1. Ca6CuSn2N in Fm-3m: r2SCAN net spin moment 0.00 μB/atom